First-principles data

r2SCAN+U gives SrNiF₆ (R3̄m) an incompressibility of 67 GPa.